DFT results

When thallium at a substitutional silicon site at the extrinsic stacking fault on the (111) plane in SiC (F4̄3m, No. 216) (q = -1) is calculated with DFT-r2SCAN, the Bader charge of Tl (on the site nearest the fault plane) is 0.83 e, the distance from Tl to its nearest atom (on the site nearest the fault plane) is 2.16 Å, the Bader charge of Tl (far from the fault) is 0.79 e and the distance from Tl to its nearest atom (far from the fault) is 2.164 Å.

We ran DFT-r2SCAN on thallium interstitial in methylated silica glass (SiCOH) with two methyls per three silicon atoms (net charge +1, mean of per-cell minimum-energy sites) (remark: the glass is a bond-switching model) and found that its Bader charge of Tl is 0.87 e and its net spin moment is 0 μB.

We ran DFT-r2SCAN on an Tl atom dissolved interstitially in amorphous InGaZnO₄ (q = +1 e, averaged over the simulation cells) (remark: a learned potential made the glass; charge or spin leaves the guest in some cells) and found that its Bader charge of Tl (at the start of migration) is 1.06 e, its net spin moment (at the start of migration) is 0 μB, its distance from Tl to its nearest atom (at the start of migration) is 2.28 Å and its strain energy of the glass (at the start of migration) is 1.78 eV.

We ran DFT-r2SCAN on Tl substituting for In at the I2 intrinsic stacking fault on (0001) in InN (P6₃mc, No. 186) (q = 0) and found that its Bader charge of Tl (on the site nearest the fault plane) is 1.11 e, its distance from Tl to its nearest atom (on the site nearest the fault plane) is 2.247 Å, its Bader charge of Tl (far from the fault) is 1.13 e, its distance from Tl to its nearest atom (far from the fault) is 2.244 Å and its relaxation volume (far from the fault) is 3.7 Å³.

We ran r2SCAN (VASP) on Tl on Ga's site at the antiphase boundary on (110) in GaAs (F-43m) (after sliding sideways from the ideal structure, charge 0) and found that its Bader charge of Tl (on the site nearest the fault plane) is 0.2 e, its shortest Tl-Ga distance (on the site nearest the fault plane) is 2.542 Å, its displacement of Tl off its site (on the site nearest the fault plane) is 0.16 Å, its Bader charge of Tl (far from the fault) is 0.4 e, its shortest Tl-As distance (far from the fault) is 2.633 Å and its displacement of Tl off its site (far from the fault) is 0.00 Å.

We ran r2SCAN (VASP) on Tl replacing Ga at the coherent twin interface with (111) twin plane in GaP (F4̄3m, No. 216) (rotational twin, defect charge q = 0) and found that its Bader charge of Tl (on the site nearest the fault plane) is 0.5 e, its shortest Tl-P distance (on the site nearest the fault plane) is 2.544 Å, its displacement of Tl off its site (on the site nearest the fault plane) is 0.01 Å, its Bader charge of Tl (far from the fault) is 0.5 e, its shortest Tl-P distance (far from the fault) is 2.540 Å and its displacement of Tl off its site (far from the fault) is 0.00 Å.

We ran r2SCAN (VASP) on the Tl-on-Ge substitutional defect at the (0001)-plane I3 (T2) SF in Ge (P6₃/mmc, No. 194) (q = -1) and found that its Bader charge of Tl (on the site nearest the fault plane) is 0.0 e, its shortest Tl-Ge distance (on the site nearest the fault plane) is 2.581 Å, its displacement of Tl off its site (on the site nearest the fault plane) is 0.02 Å, its Bader charge of Tl (far from the fault) is 0.0 e, its shortest Tl-Ge distance (far from the fault) is 2.586 Å and its displacement of Tl off its site (far from the fault) is 0.02 Å.